3C-SiC (F-43m), (V_C–V_Si) defect complex, 3C polytype, charge +1, spin 3/2, about C3v symmetry, nucleus: Si with 4 C at 1.84 to 1.89 Å, 1.84 Å from the atom with the most spin, mean of 6 alike by hybrid DFT (HSE06) (remark: a state with opposed spins is lower; not HSE06's ground state) => net spin within the atom's Voronoi cell 0.011 electrons, net s-electron spin within the atom's projector augmented-wave sphere -0.004 electrons, integrated p spin density inside the atomic PAW sphere -0.008 electrons, Nd↑ − Nd↓ in the atom's PAW sphere 0.012 electrons
diamond cubic Si (Fd-3m), interstitial Ru, charge +1, spin 1/2, about D2d symmetry, nucleus: Si with 4 Si at 2.33 to 2.36 Å, 4.8 Å from the atom with the most spin, mean of 4 alike by r2SCAN on HSE06 geometries => net spin within the atom's Voronoi cell 0.000 electrons
beta-Si3N4 (P63/m), Ge on Si's site next to a vacancy of N, charge -2, spin 1/2, on the N site with 3 Si at a mean 1.74 Å, about Cs symmetry, nucleus: Si with 3 N at 1.75 to 1.80 Å and 1 Ge at 2.43 Å, 2.43 Å from the atom with the most spin, mean of 2 alike by PBEsol on HSE06 geometries => net spin within the atom's Voronoi cell 0.114 electrons
monoclinic HfO2, Li_Hf, charge -2, spin 1/2, about C1 symmetry, nucleus: Hf with 7 O at 2.03 to 2.22 Å, 2.14 Å from the atom with the most spin by r2SCAN on HSE06 geometries (remark: this charge is never the stable one) => net spin within the atom's Voronoi cell -0.014 electrons
α-quartz SiO2, (N_O–Sn_Si) defect complex, charge 0, spin 1/2, about C1 symmetry, nucleus: Sn with 3 O at 1.91 to 1.92 Å and 1 N at 1.99 Å, part of the defect, 1.99 Å from the atom with the most spin by r2SCAN on HSE06 geometries => net spin within the atom's Voronoi cell -0.002 electrons